Calculated properties

Calculations on As1 K1 Sr1 in Pnma with r2SCAN+rVV10 yield a shear modulus G of 13.4 GPa, an E of 34.4 GPa, a Poisson's ratio of 0.28, a mass density of 3.35 g cm⁻³, a bulk modulus of 24.9 GPa and a universal anisotropy index A^U of 0.45.